Simulation summary

a (110)-oriented CrNiN2 surface (I-42d) (t_film = 9.1 Å) was studied in DFT (LDA) (remark: doubtful: it includes the strain energy of another functional's geometry), where its γ_surf equals 1.9 J/m2. Within r2SCAN+rVV10, a (110)-oriented TaMnCo2 surface (Fm-3m) (t_film = 4.2 Å) is found to have a density of states N(E) averaged over approximately E_F ± 0.2 eV of 0.857 states/eV per atom, a spin polarisation near the Fermi level of -21.00 % and a largest atomic spin magnetic moment of 3.822 μB. The (101) surface of Ta4Nb5Rh (P4/mmm) (9.6 Å film) was studied in r2SCAN+rVV10 (remark: doubtful: it includes the strain energy of another functional's geometry), where its γ_surf equals 3.0 J/m2. Within EAM (force field), NiAl5 (P4/mmm) is found to have a bulk modulus B of 97 GPa. a (110)-oriented ScAuZnAl surface (F-43m) (t_film = 4.5 Å) was studied in PET-MAD-S 1.6 (machine-learned potential), where its γ_surf equals 1.1 J/m2. Within DFT-HSE06, Br substituting for C (4-fold site) in Al6C3N2 (R-3m) (1 out of 9) is found to have a substitutional energy of 3.4 eV. Within HSEsol, a neutral Mn vacancy (8-fold site) in Mn4FeGe3 (P-31m) (32 atoms per supercell) is found to have a density of states N(E) averaged over approximately E_F ± 0.4 eV of 0.299 states/eV per atom, a spin polarisation near the Fermi level of -22.09 %, a total spin moment per cell of 62.62 μB and a largest atomic spin magnetic moment of 3.857 μB. Sb substituting for Cd in CdHg2ZnS4 (P3m1) (1 in 4) was studied in DFT-PBEsol, where its substitutional energy equals 2.5 eV.